Calculated properties

At the DFT-PBEsol level, tetragonal Sr2TiSnO6 (No. 87) shows a mean atomic volume of 12.5 Å³ per atom.